First-principles data

- amorphous Ga-Zn oxide (Ga:Zn = 5:1), O atom (bonded to 2 Ga and 1 Zn at 1.84 to 1.93 Å), defect-free, quenched sample 4: LAK on r2SCAN geometries (remark: such values missed their lab check; a learned potential made the glass) NQCC C_Q for ¹⁷O 4.81 MHz
- 3C-SiC, substitutional Cu impurity at the C site, charge q = 0, 2S = 3: PBEsol (partly with r2SCAN force constants) + T-matrix and Boltzmann transport (remark: the same calculation in r2SCAN missed its lab check; leaves out scattering by the defect's spin or reorientation; may not be converged in the phonon mesh; from a small supercell, whose images affect the defect strongly) 300 K lattice thermal conductivity at a defect density of 1E17 cm-3 479 W m-1 K-1, κ_L at room temperature with 1 × 10¹⁸ defects/cm³ 455 W m-1 K-1, k_L (300 K, defect conc. 1e19 cm⁻³) 363 W m-1 K-1, lattice thermal conductivity at room temperature for a defect concentration of 1 × 10²⁰ cm⁻³ 187 W m-1 K-1
- α-cristobalite SiO₂(101) surface with 4.9 single silanol groups per nm², band of the Si-O stretch of O bonded to Hf and Si (mixed with the Hf-O stretch of O bonded to Hf and Si; one mode per cell) at the reacting site after the step O-HfCl3* + tBuOH → O-HfCl2(OtBu)* + HCl (earlier: HfCl4 binds at O-H and loses Cl as HCl), cell area 1.6 nm²: r2SCAN+rVV10 (remark: the product may have lower forms) mean length of the bonds involved in the stretch 1.613 Å, Cartesian interatomic force constant along the bond 24.8 eV/Å², band composition (share of the assigned motion) 41 %
- amorphous In-Ga oxide (In:Ga = 1:5), Ga atom (neighbours O at 1.85, 1.87 and 1.89 Å; H at 1.56 Å; nearest metal Ga at 3.05 Å; 1.56 Å from the defect) at an O vacancy holding one H (charge -1; as H on metal; the missing O was bonded to 1 In and 2 Ga; nearest metals Ga at 1.7 Å, In at 1.8 Å, Ga at 2.2 Å, Ga at 3.2 Å and Ga at 3.3 Å): LAK ΔSCF on r2SCAN geometries (remark: not checked against measurements; a learned potential made the glass; metals trap two of the electrons, and in HSE06 such forms are almost never as stable as charge +1; without the cell's charged background, about 0.2 eV higher per unit of positive charge) Ga 2p binding energy relative to the average for gallium in the defect-free film -0.02 eV
- zincblende GaSb (space group #216), substitutional Te impurity at the Sb site paired with a substitutional Si impurity at the Sb site, charge 0, Cs symmetry, local vibrational mode: the highest of 3: DFT (r2SCAN) isotopic shift Δν in the harmonic approximation (³⁰Si relative to ²⁸Si at the Si atom of the defect) -9.7 cm-1
- cubic diamond (C), substitutional Ni, charge -1, spin 3/2, about Td symmetry, nucleus: C with 4 C at 1.52 to 1.55 Å, 3.92 Å from the atom with the most spin, mean of 12 alike: hybrid DFT (HSE06) principal ¹³C hyperfine coupling constant of smallest magnitude 6.96 MHz, ¹³C hyperfine tensor eigenvalue with the second-largest absolute value 6.97 MHz, largest-magnitude principal value of the ¹³C hyperfine tensor 10.0 MHz, core spin-polarisation contribution to the ¹³C Fermi contact term -0.79 MHz
- monoclinic HfO₂ (space group #14), substitutional Zr impurity at the Hf site paired with a substitutional Mg impurity at the Hf site, charge -1, spin 1/2, about C1 symmetry, nucleus: O with 3 Hf at 2.04 to 2.18 Å, 2.71 Å from the atom with the most spin: r2SCAN on HSE06 geometries (remark: this charge is never the stable one) Voronoi spin population of the atom 0.061 electrons
- excess Mn atom in non-crystalline InGaZnO₄, total charge +3, E_F halfway between the band edges, sample mean over cells with the metal at each cell's lowest-energy site: DD-PBE0 on r2SCAN geometries (remark: not checked against measurements; a learned potential made the glass) solution energy relative to a free Mn atom -7.17 eV
- Au (space group Fm-3m), Mg migration by the vacancy mechanism, path: the lowest for long-range travel, on Au's site, paired with a vacancy of Au: RPBE (remark: a rival form or path lies close; the same calculation in PBEsol missed its lab check) ΔV_m (> 0 if the migration barrier rises under compression) 3.7 Å^3, strain derivative of the migration barrier for biaxial strain in the (111) plane (tensile positive), minimum over orientations -19 meV/%, highest slope of migration energy vs. tensile biaxial strain in the (111) plane among hop orientations -14 meV/%, lower limit over orientations of the slope of hopping barrier versus tensile strain, uniaxial loading along [100] -43 meV/%, max. dE_m/dε over orientations (uniaxial stress ∥ [100], tensile ε > 0) 20 meV/%
- AlN(0001) with 0.75 F per top-layer Al atom, surface Al atom (bonded to F and 3 N; 1.7 Å below the adsorbate-free surface's top heavy atom) beside intact adsorbed HNMe2, adsorbate coverage of 1.00 per nm²: HSE06 ΔSCF on r2SCAN+rVV10 geometries (remark: its lab check passed, but had no case like this; the slab has an unscreened polarization field; the slab's own field lowers the top's lines by roughly 0.55 eV against the substrate's; its calibration, in a metal, may not carry over; a bond of the surface opens) binding energy E_b of the aluminum 2p3/2 level with respect to the vacuum level of the surface without adsorbates (calibrated to one measured line) 79.79 eV
- HfSiO4 (space group I41/amd), B on Si's site next to interstitial H, charge +1, spin 1/2, about C1 symmetry, nucleus: O with 1 B at 1.42 Å and 2 Hf at 2.15 to 2.22 Å, 2.49 Å from the atom with the most spin: hybrid DFT (HSE06) l = 1 component of the spin population in the atom's PAW sphere 0.035 electrons
- wurtzite GaN (space group P63mc), B on Ga's site next to Fe on Ga's site, charge +1, spin 3, about C1 symmetry, nucleus: Ga with 4 N at 1.93 to 1.95 Å, 5.5 Å from the atom with the most spin: hybrid DFT (HSE06) (remark: a state with opposed spins is lower; not HSE06's ground state) ⁶⁹Ga quadrupole coupling constant 12.9 MHz, EFG asymmetry (V_xx − V_yy)/V_zz 0.05, Voronoi spin population of the atom -0.005 electrons, site-projected net spin of s character (PAW sphere) -0.006 electrons, l = 1 component of the spin population in the atom's PAW sphere -0.011 electrons, d-orbital spin population in the atom's PAW sphere 0.009 electrons